Calculations on a Ga atom (bonded to 4 O; 3.33 Å from the defect) at an O vacancy holding one H (charge -1; as H on metal; the missing O was bonded to 1 In and 2 Zn; nearest metals Zn at 1.2 Å, In at 1.9 Å, Zn at 2.1 Å, Ga at 3.1 Å and Zn at 3.7 Å) in amorphous InGaZnO4 of low density (5.53 g/cm³) with LAK on r²SCAN geometries (remark: such values missed their lab check; a learned potential made the glass; metals trap two of the electrons, and in HSE06 such forms are almost never as stable as charge +1; includes a lasting rearrangement of the glass; the sign means little, as η is near 1) yield a ⁷¹Ga quadrupole coupling constant (C_Q) of -13.3 MHz.